amorphous form of InGaZnO₄, O atom (bonded to 1 In and 2 Ga; 3.65 Å from the defect) at an O vacancy holding one H (charge +1; as H on metal; the missing O was bonded to 1 In, 2 Ga and 1 Zn; nearest metals Ga at 1.9 Å, Zn at 2.1 Å, In at 2.3 Å, Ga at 2.5 Å and Ga at 2.9 Å) by LAK on r²SCAN geometries (remark: such values missed their lab check; a learned potential made the glass) -> nuclear quadrupole coupling constant C_Q of ¹⁷O 4.65 MHz